{"formula": "IrPTe", "sg": "Pmn21", "xc": "MACE-MPA-0 (machine-learned potential)", "shear modulus (Hill average) [GPa]": 69.62, "Young's modulus (Hill average) [GPa]": 179.4, "Poisson's ratio (Hill average)": 0.289, "longitudinal speed of sound in a polycrystal [km/s]": 4.876, "transverse speed of sound in a polycrystal [km/s]": 2.657, "elastic Debye temperature [K]": 326.8}
{"formula": "FrKNaBi", "sg": "P-3m1", "xc": "DFT-PBEsol", "shear modulus (Hill average) [GPa]": 6.63, "Young's modulus (Hill average) [GPa]": 16.40, "elastic constant C11 [GPa]": 24.34, "elastic constant C12 [GPa]": 8.03, "elastic constant C13 [GPa]": 6.79, "elastic constant C33 [GPa]": 10.40}
{"formula": "MgHg4Zn3S8", "sg": "P3m1", "xc": "PET-MAD-S 1.6 (machine-learned potential)", "shear modulus (Hill average) [GPa]": 18.80, "Young's modulus (Hill average) [GPa]": 51.16, "elastic constant C11 [GPa]": 83.19, "elastic constant C12 [GPa]": 49.29, "elastic constant C13 [GPa]": 43.84, "elastic constant C33 [GPa]": 112.3}
{"formula": "HfTi3Mo2Ge4", "sg": "Amm2", "xc": "PET-OMat-S (machine-learned potential)", "shear modulus (Hill average) [GPa]": 83.78, "Young's modulus (Hill average) [GPa]": 212.5, "Poisson's ratio (Hill average)": 0.268, "longitudinal speed of sound in a polycrystal [km/s]": 5.674, "transverse speed of sound in a polycrystal [km/s]": 3.194, "elastic Debye temperature [K]": 417.5}
{"formula": "TaNi7", "sg": "P-6m2", "xc": "EAM (force field)", "shear modulus (Hill average) [GPa]": 79.10, "Young's modulus (Hill average) [GPa]": 207.4, "elastic constant C11 [GPa]": 327.8, "elastic constant C12 [GPa]": 149.9, "elastic constant C13 [GPa]": 104.0, "elastic constant C33 [GPa]": 287.7}
{"formula": "RbCrS2O8", "sg": "P-3", "xc": "DFT-PBEsol", "shear modulus (Hill average) [GPa]": 25.26, "Young's modulus (Hill average) [GPa]": 58.88, "elastic constant C11 [GPa]": 85.16, "elastic constant C12 [GPa]": 7.55, "elastic constant C13 [GPa]": 16.71, "elastic constant C33 [GPa]": 32.46}
{"formula": "Zn2HgS2Te", "sg": "Imm2", "xc": "MACE-MPA-0 (machine-learned potential)", "shear modulus (Hill average) [GPa]": 19.17, "Young's modulus (Hill average) [GPa]": 50.87, "Poisson's ratio (Hill average)": 0.327, "longitudinal speed of sound in a polycrystal [km/s]": 3.576, "transverse speed of sound in a polycrystal [km/s]": 1.814, "elastic Debye temperature [K]": 207.4}
{"formula": "Co4Ga3Ge", "sg": "R-3m", "xc": "MACE-MPA-0 (machine-learned potential)", "shear modulus (Hill average) [GPa]": 64.23, "Young's modulus (Hill average) [GPa]": 172.2, "elastic constant C11 [GPa]": 283.5, "elastic constant C12 [GPa]": 139.6, "elastic constant C13 [GPa]": 119.6, "elastic constant C33 [GPa]": 299.0}
{"formula": "Pd4Cu5", "sg": "Immm", "xc": "MACE-MPA-0 (machine-learned potential)", "shear modulus (Hill average) [GPa]": 49.09, "Young's modulus (Hill average) [GPa]": 132.2, "Poisson's ratio (Hill average)": 0.347, "longitudinal speed of sound in a polycrystal [km/s]": 4.559, "transverse speed of sound in a polycrystal [km/s]": 2.209, "elastic Debye temperature [K]": 309.4}
{"formula": "SrYMg4Pt2", "sg": "Amm2", "xc": "MACE-MPA-0 (machine-learned potential)", "shear modulus (Hill average) [GPa]": 26.84, "Young's modulus (Hill average) [GPa]": 69.05, "Poisson's ratio (Hill average)": 0.286, "longitudinal speed of sound in a polycrystal [km/s]": 3.891, "transverse speed of sound in a polycrystal [km/s]": 2.129, "elastic Debye temperature [K]": 247.6}
{"formula": "Sr2Sb3AsP2", "sg": "P1", "xc": "PET-OMat-S (machine-learned potential)", "shear modulus (Hill average) [GPa]": 16.37, "Young's modulus (Hill average) [GPa]": 42.46, "Poisson's ratio (Hill average)": 0.297, "longitudinal speed of sound in a polycrystal [km/s]": 3.430, "transverse speed of sound in a polycrystal [km/s]": 1.843, "elastic Debye temperature [K]": 199.0}
{"formula": "Ca4CdPb2", "sg": "R-3m", "xc": "PET-MAD-S 1.6 (machine-learned potential)", "shear modulus (Hill average) [GPa]": 23.47, "Young's modulus (Hill average) [GPa]": 56.98, "elastic constant C11 [GPa]": 65.06, "elastic constant C12 [GPa]": 18.24, "elastic constant C13 [GPa]": 16.14, "elastic constant C33 [GPa]": 67.42}
{"formula": "Ni2FeGaN", "sg": "P4/mmm", "xc": "PET-OMat-S (machine-learned potential)", "shear modulus (Hill average) [GPa]": 71.86, "Young's modulus (Hill average) [GPa]": 192.5, "elastic constant C11 [GPa]": 351.7, "elastic constant C12 [GPa]": 136.7, "elastic constant C13 [GPa]": 121.7, "elastic constant C33 [GPa]": 338.2}
{"formula": "Y6OsO12", "sg": "R-3", "xc": "MACE-MPA-0 (machine-learned potential)", "shear modulus (Hill average) [GPa]": 62.42, "Young's modulus (Hill average) [GPa]": 162.8, "elastic constant C11 [GPa]": 211.4, "elastic constant C12 [GPa]": 105.6, "elastic constant C13 [GPa]": 91.03, "elastic constant C33 [GPa]": 246.1}
{"formula": "Fr5BrClI3", "sg": "P-1", "case": "P1 order with 42% unlike pairs", "xc": "PET-MAD-S 1.6 (machine-learned potential)", "shear modulus (Hill average) [GPa]": 4.21, "Young's modulus (Hill average) [GPa]": 10.91, "highest zone-centre vibration of the computed cell [cm⁻¹]": 81.99, "energy relative to the Cm order with 37% unlike pairs [meV/atom]": 1.136, "Poisson's ratio (Hill average)": 0.295, "longitudinal speed of sound in a polycrystal [km/s]": 1.732}
{"formula": "SrCF", "sg": "C2/m", "xc": "PET-MAD-S 1.6 (machine-learned potential)", "shear modulus (Hill average) [GPa]": 19.80, "Young's modulus (Hill average) [GPa]": 53.38, "Poisson's ratio (Hill average)": 0.348, "longitudinal speed of sound in a polycrystal [km/s]": 4.780, "transverse speed of sound in a polycrystal [km/s]": 2.310, "elastic Debye temperature [K]": 296.6}
{"formula": "Ta3Nb2Rh", "sg": "P4/mmm", "xc": "SevenNet-l3i5 (machine-learned potential)", "shear modulus (Hill average) [GPa]": 38.27, "Young's modulus (Hill average) [GPa]": 108.2, "elastic constant C11 [GPa]": 267.4, "elastic constant C12 [GPa]": 192.5, "elastic constant C13 [GPa]": 183.3, "elastic constant C33 [GPa]": 241.6}
{"formula": "BiAs7O12", "sg": "P1", "xc": "SevenNet-l3i5+D3(BJ) (machine-learned potential)", "shear modulus (Hill average) [GPa]": 13.68, "Young's modulus (Hill average) [GPa]": 31.74, "Poisson's ratio (Hill average)": 0.160}
{"formula": "Sr2Pd2Ag", "sg": "P4/mbm", "xc": "PET-OMAD-S (machine-learned potential)", "shear modulus (Hill average) [GPa]": 18.84, "Young's modulus (Hill average) [GPa]": 50.66, "energy relative to the Immm structure [meV/atom]": 84.71, "Poisson's ratio (Hill average)": 0.344, "longitudinal speed of sound in a polycrystal [km/s]": 3.373, "transverse speed of sound in a polycrystal [km/s]": 1.644}
{"formula": "CaYCu2Sn2", "sg": "P-3m1", "xc": "PET-MAD-S 1.6 (machine-learned potential)", "shear modulus (Hill average) [GPa]": 36.87, "Young's modulus (Hill average) [GPa]": 90.55, "elastic constant C11 [GPa]": 140.7, "elastic constant C12 [GPa]": 37.91, "elastic constant C13 [GPa]": 35.85, "elastic constant C33 [GPa]": 53.96}
{"formula": "CuSiP2", "sg": "I-42d", "xc": "PET-OMAD-S (machine-learned potential)", "shear modulus (Hill average) [GPa]": 16.57, "Young's modulus (Hill average) [GPa]": 47.12, "elastic constant C11 [GPa]": 112.9, "elastic constant C12 [GPa]": 105.7, "elastic constant C13 [GPa]": 87.08, "elastic constant C33 [GPa]": 120.2}
{"formula": "MgZn3S3Se", "sg": "Cm", "xc": "DFT-r2SCAN", "shear modulus (Hill average) [GPa]": 28.86, "Young's modulus (Hill average) [GPa]": 76.06, "Poisson's ratio (Hill average)": 0.318, "longitudinal speed of sound in a polycrystal [km/s]": 5.261, "transverse speed of sound in a polycrystal [km/s]": 2.719}
{"formula": "TaZn7", "sg": "Fm-3m", "xc": "PET-OMAD-S (machine-learned potential)", "shear modulus (Hill average) [GPa]": 40.00, "Young's modulus (Hill average) [GPa]": 107.1, "elastic constant C11 [GPa]": 141.0, "elastic constant C12 [GPa]": 95.55, "elastic constant C44 [GPa]": 58.36, "Poisson's ratio (Hill average)": 0.339}
{"formula": "V2Ta3Nb2C7", "sg": "R3m", "xc": "PET-OMAD-S (machine-learned potential)", "shear modulus (Hill average) [GPa]": 162.5, "Young's modulus (Hill average) [GPa]": 411.2, "elastic constant C11 [GPa]": 501.4, "elastic constant C12 [GPa]": 172.1, "elastic constant C13 [GPa]": 208.5, "elastic constant C33 [GPa]": 448.6}